First-principles data

formula; symmetry; case; functional; result
Ir2Er7Se2; Imm2; -; Meep, on r²SCAN; "365 nm extinction ratio as a wire-grid polarizer 24.0 dB; transmittance of the wire-grid polariser at a wavelength of 365 nm 66 %"
Bi2Rh3; R-3m; (01-12) slab; r2SCAN; surface energy σ 0.86 J m-2
Rh3TbB2; P6/mmm; -; r²SCAN+rVV10; heat of formation -0.79 eV/atom
sphalerite-type cadmium telluride; -; -; HSE06; net spin moment 0.00 Bohr magnetons per atom
CuRbTeS3; P2_13; -; r²SCAN+rVV10; bulk modulus 14 GPa
PbAs2Te4; Pnma; -; r²SCAN+rVV10; heat of formation -0.05 eV/atom
W5Nb3Ti2Si8N22; P-6m2; -; r2SCAN; heat of formation -1.17 eV/atom
PtPd3Tl2Se6; R-3m; -; r2SCAN; "effective hole mass m_h* along the direction of largest mass 2.04 mₑ; vertical energy spacing from the valence band edge to the next band below 0.76 eV; smallest separation ΔE_min to the next band for near-edge hole states 0.24 eV; energy separation between the VBM and the opposite-spin valence band edge 0.00 eV"